Calculated properties

tetragonal Li₂HgSiSe₄ [I-42m, no. 121]; rev-vdW-DF2; elastic constant C33 42.26 GPa; elastic constant C44 16.78 GPa; Poisson's ratio (Hill average) 0.322; longitudinal speed of sound in a polycrystal 3.430 km/s; transverse speed of sound in a polycrystal 1.759 km/s; elastic Debye temperature 202.4 K
rhombohedral Lu₂C₃N₆ [R-3c, no. 167]; RS-DDH; calculated band gap 6.33 eV
cubic ordered Sc₀.₇₅In₀.₂₅N [Pm-3m, no. 221], under 1.5 GPa; DFT (r2SCAN); volume 11.7 Å³ per atom
rhombohedral GeSbTe₃ [R3m, no. 160]; r²SCAN+rVV10; lattice constant a 4.093 Å; lattice constant c 31.26 Å; density 6.339 g/cm³; mean distance to the nearest neighbour 2.923 Å; shortest distance from Te to its first shell of neighbours 2.794 Å; longest distance from Te to its first shell of neighbours 3.122 Å